Calculated properties

crystal & case & functional & remark & result \\
\hline
substrate-free ZrO$_{2}$ film 3 cation layers thick, cut parallel to the (111) plane of the monoclinic P21/c crystal & with 4 adsorbed H$_{2}$O per face in a 49 Å² surface unit cell & one-shot HSE06 on r2SCAN+rVV10 orbitals and geometries & the same calculation in r2SCAN+rVV10 missed its lab check & surface energy γ (mean of both faces, relative to the crystal and free H2O at 0 K) -0.1 J m-2; ΔE per adsorbed H$_{2}$O with respect to the clean film (negative when adsorption is favored) -1.006 eV \\
gas-phase silylation Ru(Me-amd)2(CO)2 + SiH4 → Ru(Me-amd)(SiH3)(CO)2 + HMe-amd & HMe-amd: N,N'-dimethylacetamidine, Me-amd: N,N'-dimethylacetamidinate & PBE0-D3(BJ)//ωB97X-D3(BJ) & not checked against measurements & ΔH‡ (298 K, singlet path, vs. separated reactants) 44.2 kJ mol⁻¹ \\
zircon-type HfSiO$_{4}$ & Si-on-Hf antisite defect, charge +1, spin 1/2, about C1 symmetry, nucleus: O with 1 Si at 1.63 Å and 2 Hf at 2.13 to 2.23 Å, 2.67 Å from the atom with the most spin & r2SCAN on HSE06 geometries & a lower, rearranged state exists; in a test radical the isotropic part was over 25% off the all-electron value & ¹⁷O isotropic hyperfine coupling constant -7.05 MHz; ¹⁷O axial hyperfine parameter b with A∥ = a + 2b -8.26 MHz \\
gaseous Ni(dmap)⁻ & triplet, anion of: (1-dimethylamino-2-propoxo)nickel & ωB97M-V//ωB97X-D3(BJ) & the singlet is spin-contaminated, so the true gap is probably about twice this; a ground state's spin is unsure & ΔE$_{elec}$(singlet − triplet) 0.14 eV \\
gaseous Mo(O2CH)2⁻ & rearranged, anion of: bis(formato)molybdenum & ωB97M-V//ωB97X-D3(BJ) & a ground state's spin is unsure & spin degeneracy of the electronic ground state 6 \\
Σ25 (710)[001] symmetric tilt grain boundary in fcc Ir & - & r2SCAN + Landauer transport & this method missed its lab check; may not be converged & area-specific resistance 0.433 fΩ m²; mean electron reflectance 46.8 %; Landauer G/A 1.082 ×10¹⁵ S/m² \\
substrate-free HfO$_{2}$ film 6 cation layers thick, cut parallel to the (010) plane of the monoclinic P21/c crystal & with 2 adsorbed NH$_{3}$ per face in a 26 Å² surface unit cell & LDA on r2SCAN+rVV10 geometries & not checked against measurements & surface energy γ (mean of both faces, relative to the crystal and free NH3 at 0 K) 0.3 J m-2; ΔE vs. bulk m-phase (P21/c) and free NH$_{3}$ at 0 K 93.1 meV per cation; ΔE per adsorbed NH$_{3}$ with respect to the clean film (negative when adsorption is favored) -1.145 eV \\
a-InGaZnO (In:Ga:Zn = 1:1:4) & O atom (bonded to 1 Ga and 3 Zn; 3.76 Å from the defect) at an O vacancy (charge +2; the missing O was bonded to 1 In and 3 Zn; nearest metals In at 1.6 Å, Zn at 2.5 Å, Zn at 2.5 Å, Zn at 2.7 Å and Ga at 3.0 Å) & LAK on r2SCAN geometries & such values missed their lab check; a learned potential made the glass & oxygen-17 quadrupolar coupling C_Q -2.56 MHz \\
gaseous AlFBr2 & name: dibromofluoroaluminium & binary-encounter-Bethe (BEB) theory on Hartree-Fock orbitals with an ωB97M-V threshold & not checked against measurements & electron-impact total ionization cross section (TICS) at 100 eV 10.1 Å²; electron-impact total ionization cross section (TICS) at 200 eV 7.84 Å²; electron-impact total ionization cross section (TICS) at 500 eV 4.54 Å²; electron-impact total ionization cross section (TICS) at 1000 eV 2.74 Å² \\
a-InGaZnO (In:Ga:Zn = 1:2:1) & O atom (neighbours Zn at 1.83 Å (which has 3 O), Ga at 1.88 Å (5 O), Zn at 2.15 Å (5 O), In at 2.33 Å (6 O); 2.44 Å from the defect) at an O vacancy holding one H (charge -1; as H on metal; the missing O was bonded to 1 Ga and 3 Zn; nearest metals Zn at 1.7 Å, Zn at 1.8 Å, Zn at 2.3 Å, Ga at 2.8 Å and In at 3.5 Å) & LAK on r2SCAN geometries & such values missed their lab check; a learned potential made the glass; metals trap two of the electrons, and in HSE06 such forms are almost never as stable as charge +1 & oxygen-17 quadrupolar coupling C_Q -3.37 MHz; EFG asymmetry parameter η 0.64 \\
aqueous-phase reaction of H$_{3}$PO$_{4}$ with the cyclic silicon nitride cluster Si(OH)$_{2}$NH(SiH$_{2}$NH) that breaks the Si–N bond of Si(OH)$_{2}$-NH & extra explicit waters: 3, etchant: 1 M, mechanism: associative & ωB97M-V/SMD//B3LYP-D4 & this method missed its lab check; no saddle was found, so a constrained structure stands in for it & electronic energy ΔE of transition state 1 (3 hydrogen transfers and Si–O bond formation) referenced to the free reactants -57.9 kJ mol⁻¹ \\
face-centred cubic aluminum (111) with a thin melt-quenched Si$_{3}$N$_{4}$ cap layer & film areal density 51×10¹⁴ cm⁻², averaged over 2 structural models, A = 111 Å² & r2SCAN + Boltzmann transport & this method missed its lab check; a learned potential made the layer & fraction of drift momentum lost in surface scattering, 1 - p (0 if specular) 0.909; dρ/d(1/t) per surface in the thick-film limit 8.61 μΩ cm nm \\
low-density a-InGaZnO$_{4}$ model with ρ = 5.53 g·cm⁻³ & In atom (neighbours O at 2.15, 2.20, 2.23, 2.24 and 2.27 Å; H at 1.93 Å; nearest metal In at 3.15 Å; 1.93 Å from the defect) at interstitial H (charge -1; as H on metal; nearest metals In at 1.9 Å, In at 2.0 Å, In at 3.6 Å, In at 3.7 Å and In at 3.7 Å) & LAK ΔSCF on r2SCAN geometries & not checked against measurements; a learned potential made the glass; usually not the lowest form at this charge; without the cell's charged background, about 0.2 eV higher per unit of positive charge & E$_{B}$(In 3d) − ⟨E$_{B}$(In 3d, defect-free film)⟩ -0.19 eV \\
the reaction CHC(O)O* → CO2* + CH* on Ru(10-11) & - & rev-vdW-DF2 & - & d(C–C) at the saddle point for the bond being cleaved 1.85 angstrom; absolute value of the transition-state imaginary frequency, frozen slab 541 cm^-1; net Bader charge of the adsorbate at the transition state -1.20 e; ΔE$_{ZPE}$‡ for the forward reaction -0.10 eV \\
gas-phase reaction of Rh(CH$_{2}$CHCH$_{2}$)(CO)$_{2}$ with CH$_{3}$CH$_{2}$I giving the oxidative-addition product Rh(CH$_{2}$CHCH$_{2}$)(C$_{2}$H$_{5}$)I(CO)$_{2}$ & - & PBE0-D3(BJ)//ωB97X-D3(BJ) & the same calculation in ωB97M-V missed its lab check on transition metals' reaction enthalpies & enthalpy of reaction at 298 K -13.5 kJ mol⁻¹ \\
Cu(100) with 1.0 I per nm² on its terrace & etch step *Cu + *I → CuI(g) (the Cu is an adatom, and takes I from the terrace), 1.01 nm² cell & r2SCAN+rVV10 & not checked against measurements & energy of reaction with the products at infinite separation 3.65 eV; ΔE$_{r}$ for forming the adsorbed products, before they desorb 0.08 eV; reaction energy of the product desorption step 3.57 eV \\
isolated F⁰–Nb⁰ atom pair & pair energy minus the sum of the isolated-atom energies, lowest state found & scalar-relativistic CCSD(T) & not checked against measurements & pair interaction energy at an interatomic distance of 0.7 Å 236.6 eV; pair interaction energy at an interatomic distance of 0.8 Å 133.4 eV; pair interaction energy at an interatomic distance of 0.9 Å 76.99 eV; pair interaction energy at an interatomic distance of 1 Å 44.74 eV; pair interaction energy at an interatomic distance of 1.1 Å 25.19 eV; pair interaction energy at an interatomic distance of 1.2 Å 12.86 eV \\
CH$_{2}$C(O)CHCO(ads) on Ni(111) & - & rev-vdW-DF2 & this method missed its lab check & formation energy relative to CH$_{4}$(g), H$_{2}$O(g) and H$_{2}$(g) 4.78 eV \\
Si(100)-(2×1), with one F on each dimer atom & etch step (*Si)2SnF2 + HF(g) → (*Si)SnF3 + *SiH (HF breaking the Sn-Si back bond; once the site has reacted with 1 F2; Sn in place of the reacting Si atom), 1.18 nm² cell & transition-state theory on r2SCAN+rVV10 & this method missed its lab check on barriers & log10 of the reaction rate per free site in s⁻¹ from the gas phase at 1 Torr and 25 °C -13.6; log10 of the reaction rate per free site in s⁻¹ from the gas phase at 1 Torr and 250 °C -6.5; log10 of the reaction rate per free site in s⁻¹ from the gas phase at 1 Torr and 600 °C -2.6; log10 of the elementary-step rate constant in s⁻¹ from the adsorbed state at T = 25 °C -11.2; log10 of the elementary-step rate constant in s⁻¹ from the adsorbed state at T = 250 °C -1.1; log10 of the elementary-step rate constant in s⁻¹ from the adsorbed state at T = 600 °C 4.3 \\
tetragonal (P42/nmc) ZrO$_{2}$ doped with 6.25 at.% Ge (cation basis) & polar-phase (111) in-plane lattice, ε$_{∥}$ = +1%, this phase in its lowest-energy epitaxial orientation, single quasirandom Zr$_{30}$Ge$_{2}$O$_{64}$ supercell & HSE06 on r2SCAN+rVV10 geometries & not checked against measurements & ΔE$_{HOMO}$ relative to the polar Pca2_1 film, aligned at the anions -0.11 eV; conduction-band offset relative to the polar Pca21 film (anion-aligned) 0.23 eV \\
α-cristobalite SiO2(101) with 4.9 single silanols per nm² & reaction O-SiH2(NHtBu)* + H2O → O-SiH2(OH)* + tBuNH2 (co-reactant's ligand exchange; following O-H* + SiH2(NHtBu)2 → O-SiH2(NHtBu)* + tBuNH2; the grafted Si is bonded to one O of the surface), 1.63 nm² cell & RPBE//r2SCAN+rVV10 & not checked against measurements & reactant adsorption energy (negative if bound) -0.36 eV; reaction energy from separated reactants to separated products -0.69 eV; E(adsorbed products) − E(separated reactants), before desorption -0.95 eV; E$_{des}$ (product) 0.26 eV \\
(Sc, V) co-doped monoclinic ZrO$_{2}$ (P21/c) with 3.12% Sc and 3.12% V on the cation sites & cell and ions relaxed to zero stress, single Zr$_{30}$ScVO$_{64}$ SQS cell & r2SCAN+rVV10 & not checked against measurements & average high-frequency dielectric constant ε$_{∞}$ 4.98 \\
3C polytype of SiC (F-43m) in which bismuth substitutes for 1.56% of the carbon atoms (7.6×10²⁰ dopants per cm³) & periodic dopants in charge state q = 0, undoped lattice parameters from r2SCAN, w/o SOC & LAK on r2SCAN geometries & not checked against measurements & CBM energy of the doped crystal relative to the pristine CBM, after alignment at the host cores -0.123 eV; spectral weight retained by the conduction band edge 96 %; Bi character of the CBM 2.1 % \\
gas-phase DEA reaction HfF$_{3}$(OH) + e⁻ → HfF$_{2}$(OH) + F⁻ & - & CCSD(T)//ωB97X-D3(BJ) & not checked against measurements & 0 K thermochemical limit for the reaction 3.61 eV \\